CsSrPuBr6 (P-31c) by HSE06 hybrid DFT => theoretical smallest direct gap 3.59 eV
LaYRhZn (F-43m) by r2SCAN meta-GGA (remark: metallic, and in good metals electrons carry most of the heat) => K/G 3.41, longitudinal speed of sound 3.88 km s⁻¹, speed of sound (transverse waves) 1.78 km s⁻¹, Debye velocity 2.01 km s⁻¹, Debye temperature θD 211 K, κL,min 0.51 W/mK